Computed values

ZnSn3Cd2O6 (space group P4mm) was studied in DFT (r2SCAN), where its directionally averaged hole effective mass (harmonic mean) equals 0.583 m_0.

NaK2GeOF5 (space group I4mm) was studied in SevenNet-l3i5 (machine-learned potential), where its average volume per atom equals 14.8 Å³/atom.

Within DFT (r2SCAN), PtSnS4 (space group P-4m2) is found to have a heat of formation of -0.50 eV per atom.

Within DFT (PBEsol), Rh5Ge (space group C2/m) ((001) in-plane biaxial strain of +1.5%) is found to have a density of states within about 0.2 eV of the Fermi energy of 1.206 states/eV per atom, a strain energy of 8.677 meV per atom and a mean biaxial stress (tension positive) of 6.720 GPa.

SmLiS2 (space group Fd-3m) was studied in MACE-MPA-0 (machine-learned potential), where its heat of formation equals -1.80 eV per atom.

AgLuCa2Te4 (space group P2/m) was studied in r²SCAN0, where its calculated band gap Eg equals 2.13 eV.

B7P2AsSb4 (space group R3m) was studied in DFT (r2SCAN), where its directionally averaged hole effective mass (harmonic mean) equals 0.249 m_0.

ZrTa3Sn2 (space group Fmm2) was studied in DFT (PBEsol), where its heat of formation equals 0.05 eV per atom.

Cu4Mg4EuCa (space group P-1) was studied in DFT (PBEsol), where its average volume per atom equals 20.9 Å³/atom.

Within DFT (r2SCAN), AgAu2PdIn2 (space group P3m1) is found to have a density of states within about 0.2 eV of the Fermi energy of 0.254 states/eV per atom.

Within DFT (r2SCAN), MoWTa6 (space group I4/mmm) ((110) in-plane biaxial strain of -0.5%) is found to have a lattice constant a of 4.605 Å, a unit-cell edge length c of 13.09 Å, a mass per unit volume of 16.34 g/cc, a mean distance to the closest neighbouring atom of 2.805 Å, a minimum first-shell coordination distance d_min of Mo of 2.789 Å and a longest Mo–neighbour distance in the first coordination sphere of 2.789 Å.

CoAlNb (space group P63/mmc) was studied in hybrid DFT (HSE06) (remark: doubtful: a missing or small moment may come from starting with too little spin, or none), where its average volume per atom equals 13.9 Å³/atom.